MACE-MPA-0 (machine-learned potential) run on trigonal gallium aluminum nitride GaAl2N3 in P-3m1, +2% uniaxial strain along [11-20] finished: total energy per atom referenced to zero strain = 4.096 meV atom⁻¹, σ_uniaxial (tensile > 0) = 7.279 GPa
PBEsol run on inverse perovskite SnSr3O, +1.6% uniaxial strain along [001] finished: total energy per atom referenced to zero strain = 1.743 meV atom⁻¹, σ_uniaxial (tensile > 0) = 1.302 GPa
PBEsol+D3(BJ) run on rhombohedral strontium lead tin oxide SrPbSn2O6 in R3, -1.6% uniaxial strain along [0001] finished: total energy per atom referenced to zero strain = 1.089 meV atom⁻¹, σ_uniaxial (tensile > 0) = -1.327 GPa
SevenNet-l3i5 (machine-learned potential) run on rhombohedral titanium platinum nickel germanide Ti2PtNiGe2 in R3m, -1% uniaxial strain along [0001] finished: total energy per atom referenced to zero strain = 0.756 meV atom⁻¹, σ_uniaxial (tensile > 0) = -1.462 GPa
PBEsol run on hexagonal Ca4N2ClI in P-6m2, -1% uniaxial strain along [11-20] finished: total energy per atom referenced to zero strain = 0.726 meV atom⁻¹, σ_uniaxial (tensile > 0) = -1.159 GPa
GAM run on BaS2 in Immm, +3.6% biaxial strain in the (010) plane finished: total energy per atom referenced to zero strain = 11.80 meV atom⁻¹, average in-plane stress (tensile positive) = 1.592 GPa
LDA run on Ba2SrAs2 in P-3m1, +1.5% biaxial strain in the (0001) plane finished: total energy per atom referenced to zero strain = 3.447 meV atom⁻¹, average in-plane stress (tensile positive) = 1.116 GPa
BLYP run on 2H-zinc monoselenide, +3.6% shear strain between [11-20] and [1-100] finished: total energy per atom referenced to zero strain = 2.532 meV atom⁻¹, τ_shear = 0.903 GPa